1. Cd₂MgCl₆ (No. 12), in the unit cell of MgZn₂Cl₆: vdW-DF2 (remark: doubtful) hole mass (harmonic mean over directions) 2.437 m_e